DFT results

Within HSE06, RbLiO (Cmce, #64) (element: Li) is found to have a mean binding energy E_b of the Li atoms of 2.82 eV, an average voltage for complete lithium deintercalation of 2.82 V, a volume expansion on Li insertion, relative to the empty host of -2.2 %, an energy above competing phases after complete Li removal of 312 meV per atom and a calculated energy gap E_g of the framework with all Li atoms removed of 2.94 eV.